Simulation summary

At the r2SCAN level, Li2Ca7TlN2 (No. 65) shows a colour CIELAB (L*) of 60, a colour CIELAB (a*) of -2, a colour CIELAB (b*) of 6 and a colour CIELAB (C*) of 6.
According to r2SCAN, Er11In6Ge4 (No. 139) has a volume of 24.7 Å³ per atom.
At the r2SCAN level, TiCoGa5 (P4/mmm) shows a mean interband ε2 from 800 to 2500 nm of 22.
According to r²SCAN+rVV10, Rb2AuNbS4 (No. 70) has a hole mass (along c) of 0.90 m_e, a hole mass (along a) of 1.0 m_e and a hole mass (along b) of 3.2 m_e.
At the r2SCAN level, YNi2Ir3 (No. 191) shows a colour CIELAB (L*) of 85, a colour CIELAB (a*) of 1, a colour CIELAB (b*) of 2 and a colour CIELAB (C*) of 3.
According to r2SCAN, Cs2(PF6)F2 (No. 12) has an electrons per atom (filled shells, Cs 5p) of 6.0, a band centre from the valence band top (filled shells, Cs 5p) of -4.76 eV, an electrons per atom (filled shells, P 3p) of 0.8, a band centre from the valence band top (filled shells, P 3p) of -6.55 eV, an electrons per atom (filled shells, F 2p) of 5.5 and a band centre from the valence band top (filled shells, F 2p) of -2.74 eV.
According to r2SCAN, Cu4TeSeS2 (No. 82) has a permittivity at 633 nm (ε1) of -5.8 and a permittivity at 633 nm (ε2) of 1.7.
According to r²SCAN+rVV10, FrK2Sb (No. 225) has a mean Bader basin volume (Fr) of 44.5 Å³, a mean Bader basin volume (K) of 23.3 Å³ and a mean Bader basin volume (Sb) of 69.5 Å³.
At the r2SCAN level, CrRhGa2 (No. 225) shows a nearest neighbours (Cr–Ga) of 2.63 Å and a nearest neighbours (Rh–Ga) of 2.63 Å.
According to r2SCAN, SrGeSeO6 (No. 163) has a quadrupole coupling size (Ge) of 8.41 MHz, a highest NQR line (Ge) of 1.40 MHz, a field gradient Vzz (Se) of 0.73 ×10²¹ V/m², a field gradient's asymmetry (Se) of 0.00, a field gradient Vzz (O) of 13.9 ×10²¹ V/m² and a field gradient's asymmetry (O) of 0.65.
According to r2SCAN, Zr4MnFe3 (No. 123) has an electrons per atom (filled shells, Zr 4d) of 3.2, a band centre from the Fermi level (filled shells, Zr 4d) of -2.02 eV, an electrons per atom (filled shells, Mn 3d) of 5.6, a band centre from the Fermi level (filled shells, Mn 3d) of -2.69 eV, an electrons per atom (filled shells, Fe 3d) of 6.9 and a band centre from the Fermi level (filled shells, Fe 3d) of -1.74 eV.
At the r2SCAN level, La7Al (No. 225) shows a wavelength (dip in reflectance) of 690 nm and a reflectance (dip in reflectance) of 71 %.
According to r²SCAN+rVV10, C16H14N2O4 (P-1) has an elastic constant (C44) of 15.5 GPa, an elastic constant (C55) of 16.6 GPa, an elastic constant (C66) of 35.0 GPa, an elastic constant (C14) of -12.2 GPa, an elastic constant (C15) of 7.6 GPa and an elastic constant (C16) of -17.7 GPa.
According to HSE06, BaZr(IO3)6 (No. 2) has a theoretical least direct gap of 4.82 eV, a theoretical band gap with spin-orbit coupling of 4.71 eV and a theoretical least direct gap with spin-orbit coupling of 4.77 eV.
According to r²SCAN+rVV10, RbNpPo2 (R-3m) has a magnetic moment of 0.00 μB per atom.
At the r2SCAN level, PrNi3In6 (No. 59) shows an interband ε2 (0.5 eV) of 65, an interband ε2 (0.75 eV) of 34, an interband ε2 (1 eV) of 26, an interband ε2 (1.25 eV) of 26, an interband ε2 (1.5 eV) of 24 and an interband ε2 (2 eV) of 22.
According to r2SCAN, Ti3Pt2Au (No. 123) has a nearest neighbours (Ti–Pt) of 2.77 Å and a nearest neighbours (Au–Au) of 2.84 Å.
According to HSE06, CrVTe4 (C2/m) has a theoretical band gap of 0.00 eV.
According to r²SCAN+rVV10, Cs2AuBr4 (No. 123) has a formation energy of -1.25 eV per atom.
According to r2SCAN, Cu4Zn5Ga (No. 12) has an elastic constant (C11) of 173 GPa, an elastic constant (C12) of 82.1 GPa, an elastic constant (C13) of 86.6 GPa, an elastic constant (C22) of 162 GPa, an elastic constant (C23) of 80.9 GPa and an elastic constant (C33) of 172 GPa.
At the r2SCAN level, Sc5Al2Bi (I4/mcm) shows an interband ε2 (3 eV) of 11 and an interband ε2 (5 eV) of 7.4.
According to r2SCAN, GdFe2Si2 (No. 139) has a field gradient Vzz (Si) of 1.89 ×10²¹ V/m² and a field gradient's asymmetry (Si) of 0.00.
According to r²SCAN with spin–orbit coupling, Cu3Mn3Te8 (No. 166) has a magnetic anisotropy constant of 1.38 MJ/m³, a magnetic anisotropy energy of 1.0 meV per magnetic atom, a magnetic anisotropy field of 10 T, a magnetic hardness parameter of 3.97, a bound on the energy product of 22 kJ/m³ and a spin magnetisation of 0.33 T.
According to r²SCAN+rVV10, TaNb2S6 (No. 12) (remark: metallic, and in good metals electrons carry most of the heat) has a bulk over shear modulus of 1.75, a longitudinal sound speed of 3.95 km/s, a transverse sound speed of 2.25 km/s, a mean sound speed of 2.50 km/s, a Debye temperature of 274 K and a minimum lattice thermal conductivity of 0.64 W/(m K).